First-principles data

| formula | system | theory | remark | E_seg, 6th → 4th layer (negative if favorable) [eV] |
|---|---|---|---|---|
| InN (0001) surface, 2×2, In adatoms, otherwise adsorbate-free | neutral P atom on N's site, slab model with a 1.30 nm² lateral cell | r²SCAN+rVV10 | this method missed its lab check; includes a rearrangement of the surface | -0.19 |